the aqueous oxidation of the Si-Si bond of SiH(OSiH3)(SiH3)-SiH3 (a cluster model of silicon's native oxide) by H2SO5, 3 further explicit waters, etchant at 1 mol/L, its parts already together, multistep oxidation
functional: r2SCAN-D4/SMD//B3LYP-D4
remark: this method missed its lab check; the change with temperature is unreliable
log₁₀(k_TST/s⁻¹) per bond (80 °C, [preassociated etchant] = 1 M): -3.6
log₁₀(k_TST/s⁻¹) per bond (130 °C, [preassociated etchant] = 1 M): -2.7